Task: estimate the PBEsol result for diffusion of the pair of substitutional Cu and a vacancy on Ni sites along the Σ9 (221)[1-10] symmetric tilt grain boundary in CsCl-type NiAl (remark: not checked against measurements; a lower path may exist).
Answer: migration barrier (along [1-10]) 2.10 eV

Q: What does optB86b-vdW on r²SCAN geometries give for Be migration by the interstitial mechanism in Ti3SiC2 (P63/mmc) (remark: not checked against measurements)?
A: The migration barrier (within the (001) plane) is 0.90 eV, the upper bound on the migration barrier (in all three dimensions) is 4.44 eV and the solution energy at the highest saddle (against bulk Be) is 1.33 eV.

Q: What does PBEsol on r²SCAN geometries give for K diffusing by the vacancy mechanism in RhSi (Pnma, no. 62) (substitutional on the Si site, paired with a Si vacancy, b < a < c setting) (remark: not checked against measurements; activation energies built on it missed their lab check)?
A: The migration barrier (along [010]) is 2.23 eV, the upper bound on the migration barrier (in all three dimensions) is 3.07 eV and the top of the highest hop in which the guest moves (above the lowest guest-vacancy pair) is 2.29 eV.

Task: estimate the RPBE result for In migration by the vacancy mechanism in rock-salt TaC (Fm-3m) (path: the lowest for long-range travel, on Ta's site, paired with a vacancy of Ta) (remark: not checked against measurements).
Answer: migration barrier 5.04 eV

Q: What does optB86b-vdW on r²SCAN geometries give for Ir diffusing by the vacancy mechanism in TiC (Fm-3m, no. 225) (substituting for Ti, as a complex with a vacant Ti site) (remark: not checked against measurements; activation energies built on it missed their lab check)?
A: The migration barrier (in all three dimensions) is 6.57 eV and the top of the highest hop in which the guest moves (above the lowest guest-vacancy pair) is 6.57 eV.

Q: What does PBEsol on r²SCAN geometries give for Cr migration by the interstitial mechanism in Ta4N5 (I4/m) (remark: not checked against measurements; a lower path may be missing)?
A: The migration barrier (along [001]) is 5.03 eV, the upper bound on the migration barrier (in all three dimensions) is 5.58 eV and the solution energy at the highest saddle (against bulk Cr) is 6.36 eV.

Task: estimate the HSE06 result for Pd migration by the interstitial mechanism in MgO (Fm-3m) (path: the lowest for long-range travel, charge +2) (remark: not checked against measurements).
Answer: migration barrier 1.00 eV, migration volume (positive if pressure raises the barrier) -2.1 Å³, slope of the migration barrier with tensile biaxial strain in the (001) plane (minimum over orientations) -87 meV/%, slope of the migration barrier with tensile biaxial strain in the (001) plane (maximum over orientations) 87 meV/%, slope of the migration barrier with tensile strain under uniaxial stress along [110] (minimum over orientations) -62 meV/% and slope of the migration barrier with tensile strain under uniaxial stress along [110] (maximum over orientations) 45 meV/%

Task: estimate the r²SCAN result for Ni interstitial migration in TiSi (Pnma, no. 62) (lattice constants b < c < a) (remark: not checked against measurements).
Answer: migration barrier (along [010]) 2.06 eV, migration barrier (in all three dimensions) 2.26 eV and solution energy at the highest saddle (against bulk Ni) 3.49 eV

Task: estimate the r²SCAN result for Fe interstitial migration in VN (P-6m2, no. 187) (remark: not checked against measurements).
Answer: migration barrier (in all three dimensions) 2.14 eV and solution energy at the highest saddle (against bulk Fe) 10.17 eV

Task: estimate the r²SCAN result for Cd migration by the vacancy mechanism in TaB2 (P6/mmm) (on Ta's site, paired with a vacancy of Ta) (remark: not checked against measurements; the ideal crystal is unstable in this method; a structure wasn't relaxed in its final electronic state; activation energies built on it missed their lab check).
Answer: migration barrier (within the (001) plane) 6.02 eV, upper bound on the migration barrier (in all three dimensions) 8.06 eV and top of the highest hop in which the guest moves (above the lowest guest-vacancy pair) 0.61 eV

Task: estimate the PBEsol on r²SCAN geometries result for Hf interstitial migration in Ta5N6 (P63/mcm, no. 193) (remark: not checked against measurements; a lower path may be missing; may be a little too low, as the path may rely on the cell's periodic images).
Answer: migration barrier (within the (001) plane) 5.49 eV, upper bound on the migration barrier (in all three dimensions) 6.85 eV, solution energy at the highest saddle (against bulk Hf) 5.12 eV and migration barrier as a true interstitial, never resting on a host atom's site 15.37 eV

Q: What does HSE06 on r²SCAN geometries give for Ni migration by the vacancy mechanism in NbN (P-6m2) (on N's site, paired with a vacancy of N) (remark: not checked against measurements; a hybrid on so coarse a k-mesh is unreliable in a metal; activation energies built on it missed their lab check)?
A: The migration barrier (within the (001) plane) is 2.94 eV.